First-principles data

* Nb3V(110) surface [Fm-3m], 6.8 Å slab: r2SCAN meta-GGA E_surf 2.28 J/m^2
* CaNiSiGe2 [I4mm], (100) surface, 8.4 Å film: TM electron work function 4.13 eV
* Y3ZnN(100) surface [Cmcm], 5.3 Å slab: DFT-LDA electron work function 2.12 eV
* Hf2Co3Al [P6_3/mmc]: SevenNet-l3i5 (machine-learned potential) G_VRH 35.50 GPa, Young's modulus (Voigt–Reuss–Hill average) 99.58 GPa, elastic constant C11 241.1 GPa, elastic constant C12 117.1 GPa, elastic constant C13 136.8 GPa, elastic constant C33 279.8 GPa
* Ti4GaC2S [P-6m2], (11-20) surface, 4.7 Å film: r2SCAN meta-GGA computed energy gap 0.00 eV
* InGa2Sb3(010) surface [C222_1], 9.4 Å slab: DFT (PBEsol) average nearest-neighbor distance ⟨dNN⟩ 2.860 Å, film thickness measured between the outermost atomic centers 7.727 Å, min. internuclear distance 2.786 Å
* CuPtSb(001) surface [Cmce], 12.9 Å slab: DFT (PBEsol) electron work function 4.74 eV
* SnGe3S2Se2 [R3m]: DFT (PBEsol) bulk modulus B 49 GPa